r2SCAN+D3(BJ) predicts that triclinic SbI3Br2Cl6 [P-1] (at 4.5 GPa) has an average volume per atom of 26 Å^3/atom.